Calculated properties

Compound & Symmetry & Method & Bulk modulus B$_0$ [GPa] \\
\hline
Ag2Cd3SiSe6 & Cc & r²SCAN+rVV10 & 44 \\